Calculated properties

At the GGA-PBEsol level, a neutral Va$_\text{Ni}$ center (next to 8 Al and 4 Ni) in Ti-Pt-Ni-Al compound TiPtNi$_3$Al$_5$ (P1, triclinic) (30-atom cell, chemical potentials of the pure elements) shows a defect formation energy of 1.3 eV.
At the r²SCAN level, SrCo$_2$PAs (I4mm, tetragonal) shows a computed band gap of 0.0 eV.
According to HISS, a (010) film of Fe2Zr3Si4 (about 8 Å thick (on the ordered crystal's own axes)) has a net moment of 0.5 μB/atom.
At the HSEsol level, the (001) surface of potassium uranium oxide K$_2$UO$_4$ (I4/mmm, tetragonal) (6.6 Å thin film) shows an electron affinity of 0.8 eV.
At the r²SCAN level, a neutral Cu$_\text{i}$ center in Ba$_4$Au$_2$AsP (P2/m, monoclinic) (periodic cell with 32 atoms) shows a largest shift of a host atom of 0.370 Å.
According to PET-OMat-S (machine-learned potential), the lanthanum nickel aluminum germanide La$_2$NiAl$_4$Ge$_2$ (I4/mmm, tetragonal) has an elastic constant C44 of 43.68 GPa, a Poisson's ratio (Hill average) of 0.212, a longitudinal speed of sound in a polycrystal of 5.117 km/s, a transverse speed of sound in a polycrystal of 3.094 km/s and an elastic Debye temperature of 372.4 K.
According to PET-OMat-S (machine-learned potential), a neutral Va$_\text{Ru}$ center in scandium ruthenium phosphide ScRu$_2$P$_2$ (I4/mmm, tetragonal) (25-atom cell, chemical potentials of the pure elements) has a defect formation energy of 1.5 eV.
At the HSE level, the (001) surface of manganese rhodium phosphide MnRhP (Pnma, orthorhombic) (14.0 Å thin film) shows a net moment of 1.2 μB/atom.